Within r2SCAN, AgAl2S3I (No. 8) (on the lattice of AgGa2S3I) is found to have a calculated energy band gap of 2.38 eV.